| crystal | case | method | remark | CBM depth below vacuum [eV] |
|---|---|---|---|---|
| SnMgO2 | sheet, on the lattice of SnCdO2 | DFT-PBE | doubtful | 2.0 |
| ZnSn2O3 | isolated sheet | DFT (LDA) | - | 2.8 |